formula; symmetry; system; theory; result
trigonal ordered In0.5Ga0.5Sb; P3m1; +2% uniaxial strain along [11-20]; PET-OMat-S (machine-learned potential); lowest optical phonon at the zone centre (negative if imaginary) 32.58 cm⁻¹
orthorhombic SrTaNb2O6; Amm2; +1.6% uniaxial strain along [001]; LDA; "lattice constant a 2.892 Å; lattice constant b 11.57 Å; lattice constant c 7.411 Å; density 7.371 g/cm³; mean distance to the nearest neighbour 2.029 Å; shortest distance from Nb to its first shell of neighbours 1.913 Å"
BaHg3; Pm-3m; -; PBEsol; lowest optical phonon at the zone centre (negative if imaginary) 15.81 cm⁻¹
monoclinic Zn2SiGeP4; Pc; +2.4% biaxial strain in the (010) plane; r2SCAN; "longest distance from Ge to its first shell of neighbours 2.386 Å; strain normal to the (010) plane -1.177 %"